DFT results

[r²SCAN] perovskite CaFeO3 (100) (Pnma, orthorhombic): work function = 5.80 eV
[GGA-PBEsol] TiNb7 (100) (I4/mmm, tetragonal): work function = 4.62 eV
[r2SCAN+rVV10] YFe2SiC (110) (Cmcm, orthorhombic): work function = 2.99 eV
[r²SCAN] FeGa (10-11) (P6/mmm, hexagonal): work function = 4.08 eV
[r²SCAN] Th5Pb4 (10-10) (P63/mcm, hexagonal): work function = 3.87 eV
[r²SCAN] CoAlSi (011) (P21/m, monoclinic), spin-restricted: work function = 4.41 eV
[r²SCAN] W2Mn3Si (11-20) (P63/mmc, hexagonal): work function = 4.04 eV
[r²SCAN] La6Co2Ag (110) (Immm, orthorhombic), spin-restricted: work function = 2.90 eV